With r2SCAN+D3(BJ), we obtain for 3R-MoSe2 (space group R3m) (+1% uniaxial strain along [0001]) a m_e* of 0.62 m_e. Experiment gives MoSe2 (P63/mmc) an electron mass of 0.8 m_e (monolayer).

Calculations on Rb2I3BrF2 (space group Cmcm, no. 63) (50% unlike-species pairs, Amm2 ordering) with HSE06 hybrid DFT yield an E_f of -1.43 eV atom⁻¹.

With DFT (PBEsol), we obtain for PtZn (space group Pmmn, no. 59) a v_t (polycrystal) of 1.828 km/s and a θ_D from elastic constants of 253.1 K.

Calculations on a sheet of Sn4Se3Te (+2.25% biaxial strain in its plane) with DFT-LDA yield a calculated direct band gap of 1.126 eV.

Calculations on double perovskite Sc2MnNiO6 with MACE-MPA-0 (machine-learned potential) yield an atomic volume of 10.3 Å3/atom.

With r2SCAN meta-GGA, we obtain for CsNa3S2 (space group P-4m2, no. 115) a m_e* of 0.33 m_e.

Calculations on La2PO2 (space group I4/mmm, no. 139) with DFT (PBEsol) yield an E_f of -2.65 eV atom⁻¹.

Calculations on CdSnBi2 (space group Fm-3m, no. 225) with MS-PBEl yield an E_f of 0.10 eV atom⁻¹.

Calculations on MgCdPbHgSe4 (space group I-4, no. 82) with r2SCAN meta-GGA yield an atomic volume of 30.8 Å3/atom.

Calculations on cobalt monoselenide (space group P4_2/mmc, no. 131) with AM05 yield a calculated E_gap of 0.00 eV.

With PBEsol+DMFT, we obtain for Mg7CuO8 (space group R-3m) a maximum dynamically screened moment of a d shell in the paramagnetic state of 0.927 Bohr magnetons and a max. instantaneous d moment of 0.963 Bohr magnetons.

Calculations on Hf4Pd2AgAu5 (space group I4mm, no. 107) (50% unlike-species pairs, I4mm ordering) with MGGAC yield a density of electronic states g(E) within roughly 0.4 eV on either side of the Fermi level of 0.338 states/eV per atom.

Calculations on MgZnPbVO6 (space group R3, no. 146) with r2SCAN meta-GGA yield a density of electronic states g(E) within roughly 0.2 eV on either side of the Fermi level of 0.364 states/eV per atom.

With BLYP, we obtain for In2O6BrCl (space group R3m, no. 160) a lowest ω_opt(Γ) (< 0 if imaginary) of 19.51 cm-1.

Calculations on Nb2WHfO8 (space group Cmmm) with r2SCAN meta-GGA yield a bulk modulus B_0 of 255 GPa.

Calculations on BaSeP2O8 (space group C2/m, no. 12) with r2SCANh yield a calculated direct band gap of 4.405 eV.